AM05 run on ordered Sc2Te0.5Se2.5 (space group C2, no. 5) (remark: doubtful: it includes the strain energy of another functional's geometry) finished: enthalpy of mixing ΔH_mix from the R-3c end members Sc2Te3 and Sc2Se3 = 13.69 meV/atom